r²SCAN gives oxygen vacancy in amorphous In–La–O (In:La = 5:1) (remark: a learned potential made the glass; probably too shallow; leaves out levels buried in the valence band; some of its traps are shallow in r2SCAN, and may ionise in a larger cell) a site-to-site standard deviation of the filled Kohn-Sham defect level, q = 0 of 0.33 eV.
r²SCAN predicts that V_O in amorphous In-Sn-Zn-O (In:Sn:Zn = 3:1:2 at. ratio) (remark: a learned potential made the glass; probably too shallow; leaves out levels buried in the valence band; some of its traps are shallow in r2SCAN, and may ionise in a larger cell) has a site-to-site standard deviation of the filled Kohn-Sham defect level, q = 0 of 0.30 eV.